crystal, symmetry, theory, theoretical bandgap energy [eV]
AgAl₄Cu₂, R3̄m, HSE06, 0.00